Simulation summary

Q: What does HSE give for Bi2TeS2 (R3m)?
A: The theoretical minimum direct energy gap is 1.15 eV and the bandgap calculated with spin–orbit coupling (SOC) is 0.31 eV.

Task: estimate the r2SCAN+D4 result for monoclinic V₂W₃O₁₄ (Cm).
Answer: theoretical minimum direct energy gap 1.85 eV

Q: What does HSE give for tetragonal ordered Sn₀.₅Ge₀.₂₅Si₀.₂₅ (I-42d)?
A: The theoretical minimum direct energy gap is 0.61 eV, the bandgap calculated with spin–orbit coupling (SOC) is 0.49 eV, the ρ is 5.03 g/cm^3 and the energy above the convex hull of competing phases is 91 meV per atom.

Q: What does B3LYP give for monoclinic Bi₂Si₂O₇ (C2/m)?
A: The theoretical minimum direct energy gap is 3.93 eV, the ρ is 6.19 g/cm^3 and the energy above the convex hull of competing phases is 57 meV per atom.

Task: estimate the HSE result for monoclinic MgSi₂O₅ (C2/c).
Answer: theoretical minimum direct energy gap 6.32 eV

Task: estimate the HSE result for TlMgHgNbO6 (R3).
Answer: theoretical minimum direct energy gap 2.56 eV and bandgap calculated with spin–orbit coupling (SOC) 2.51 eV

Task: estimate the HSE result for monoclinic Hg₂OCl₂ (P2₁/c).
Answer: theoretical minimum direct energy gap 2.00 eV and bandgap calculated with spin–orbit coupling (SOC) 1.93 eV

Task: estimate the HSE result for orthorhombic V₂SiO₄ (Imma).
Answer: theoretical minimum direct energy gap 2.90 eV

Task: estimate the r²SCAN result for triclinic CuTiVO₅ (P-1) (no spin).
Answer: theoretical minimum direct energy gap 0.29 eV

Q: What does HSE give for orthorhombic BaAgPO₄ (Pnma)?
A: The theoretical minimum direct energy gap is 3.63 eV.

Q: What does HSE give for monoclinic ordered BeSe₀.₃₇₅S₀.₆₂₅ (Cm)?
A: The theoretical minimum direct energy gap is 4.41 eV, the bandgap calculated with spin–orbit coupling (SOC) is 4.19 eV, the ρ is 3.18 g/cm^3 and the energy above the convex hull of competing phases is 19 meV per atom.

Task: estimate the HSE result for orthorhombic ordered Sn₀.₅Ge₀.₅F₂ (Aem2).
Answer: theoretical minimum direct energy gap 5.13 eV and bandgap calculated with spin–orbit coupling (SOC) 5.12 eV

Task: estimate the HSE result for triclinic Cd₂TaF₆ (P-1).
Answer: theoretical minimum direct energy gap 0.77 eV

Q: What does HSE give for Sr3O2(SO4) (Cmc21)?
A: The theoretical minimum direct energy gap is 4.06 eV, the bandgap calculated with spin–orbit coupling (SOC) is 4.06 eV, the ρ is 3.75 g/cm^3 and the energy above the convex hull of competing phases is 88 meV per atom.

Task: estimate the r²SCAN result for hexagonal BaGa(BO₃)F₂ (P6₃/m).
Answer: theoretical minimum direct energy gap 6.34 eV

Q: What does HSE give for orthorhombic BaSrCdTe₃ (Pnma)?
A: The theoretical minimum direct energy gap is 2.33 eV and the bandgap calculated with spin–orbit coupling (SOC) is 2.08 eV.